Simulation summary

the (110) Au2 Bi2 Ge1 surface (space group P-1) (t_film = 7.7 Å) was studied in DFT (PBEsol), where its surface energy γ equals 0.45 J m-2.
the (001) F2 O4 Pb2 Se1 surface (space group C2/c) (t_film = 8.3 Å) was studied in r2SCAN+rVV10, where its surface energy γ equals 0.47 J m-2.
The neutral V_Sr defect (8-fold site) in Ge2 Ni1 Sr2 (space group C2/m) (simulation box of 30 atoms) was studied in DFT-LDA, where its density of states within about 0.4 eV of the Fermi energy equals 0.662 states/eV per atom.
Within DFT (PBEsol), Si substituting for P (site 2 of 2) in Zn2Sn2P3As (space group C2) (16.7% Si) is found to have a calculated energy separation between the highest filled and lowest empty states of 0.000 eV and a calculated largest gap near E_F of 0.202 eV.
The neutral Vac_Mo defect in Mo2 Nb1 O10 V1 (space group P4mm) (28-atom host supercell, chemical potentials taken from the elemental phases) was studied in hybrid DFT (HSE06) (remark: doubtful: it includes the strain energy of another functional's geometry), where its formation energy E_f equals 9.68 eV.
Within hybrid DFT (HSE06), the (110) Cl1 Fe1 O2 Sr1 surface (space group C2/m) (t_film = 10.8 Å) (remark: not the ground state) is found to have an ionization potential of 5.70 eV.
The neutral Zr_Ti defect (site 5 of 5) in ordered Zr₀.₂₅Ti₀.₇₅Si₀.₈₇₅Ge₀.₁₂₅ (space group Cm) (32-atom host supercell, chemical potentials taken from the elemental phases) was studied in hybrid DFT (HSE06) (remark: doubtful: it includes the strain energy of another functional's geometry), where its formation energy E_f equals -0.47 eV.
the (001) Co2 Fe1 surface (space group C2/m) (t_film = 11.9 Å) was studied in HISS (remark: doubtful: it includes the strain energy of another functional's geometry), where its surface energy γ equals 2.58 J m-2.